Computed values

With DFT-r2SCAN, we obtain for vacancy-assisted Nb migration in AlSc (Pm-3m) (Al-site substitutional–vacancy pair, vacancy also on the Al site) a Bader charge of Nb (at the transition state) of -1.10 e, a magnetic moment of Nb (at the transition state) of 0 μB, a relaxation volume (at the transition state) of 14.0 Å³, a shortest Nb-Sc distance (at the transition state) of 2.87 Å and a shortest Nb-Al distance (at the transition state) of 3.00 Å.

With DFT-r2SCAN, we obtain for vacancy-assisted Nb migration in Al2Pt (Fm-3m) (Al-site substitutional–vacancy pair, vacancy also on the Al site) a Bader charge of Nb (in the lowest state) of 1.40 e, a magnetic moment of Nb (in the lowest state) of 0 μB, a relaxation volume (in the lowest state) of -1.3 Å³, a shortest Nb-Pt distance (in the lowest state) of 2.55 Å and a shortest Nb-Al distance (in the lowest state) of 2.97 Å.

Calculations on one Nb atom on substrate-free monolayer 1H-WSe2 with a W-centred vacancy including three of its first-shell Se atoms (cut from the top face) (binding site reached from above the sheet) with r2SCAN+rVV10 yield a Bader charge of Nb of 1.20 e, a Hirshfeld moment of Nb of 0.04 μB, a net spin moment of 1 μB, a shortest Nb-Se distance of 2.52 Å and a shortest Nb-W distance of 3.08 Å.

Calculations on the point defect Nb_{Pd} in Pd2Si (P-62m) (lowest-energy inequivalent site) with DFT-r2SCAN yield a Bader charge of Nb of 1.25 e, a magnetic moment of Nb of 0 μB, a relaxation volume of 4.1 Å³, a shortest Nb-Si distance of 2.71 Å and a shortest Nb-Pd distance of 2.80 Å.

Calculations on interstitial Nb in amorphous W4N (seeded in the largest open-volume sites and relaxed, site-averaged) with DFT-r2SCAN (remark: a learned potential made the glass) yield a Bader charge of Nb (at the easiest hop's saddle) of 1.07 e, a Bader volume of Nb (at the easiest hop's saddle) of 14.0 Å³, a magnetic moment of Nb (at the easiest hop's saddle) of 0 μB and a distance from Nb to its nearest atom (at the easiest hop's saddle) of 2.14 Å.

With DFT-r2SCAN, we obtain for the point defect Nb_{Ir} in IrSi (Pnma) a Bader charge of Nb of 1.31 e, a magnetic moment of Nb of 0 μB, a relaxation volume of 5.4 Å³, a shortest Nb-Si distance of 2.56 Å and a shortest Nb-Ir distance of 2.70 Å.

Calculations on Nb migration by the vacancy mechanism in TiSi (Pnma) (on Ti's site, paired with a vacancy of Ti, axes b < c < a) with DFT-r2SCAN yield a Bader charge of Nb (at the transition state) of 0.72 e, a magnetic moment of Nb (at the transition state) of 0.36 μB, a relaxation volume (at the transition state) of 5.1 Å³, a shortest Nb-Si distance (at the transition state) of 2.38 Å and a shortest Nb-Ti distance (at the transition state) of 2.96 Å.

Calculations on Nb on Al's site in Ti2AlN (P63/mmc) with DFT-r2SCAN yield a Bader charge of Nb of -0.83 e, a magnetic moment of Nb of 0 μB, a relaxation volume of 2.8 Å³, a shortest Nb-Ti distance of 2.83 Å and a shortest Nb-Al distance of 2.96 Å.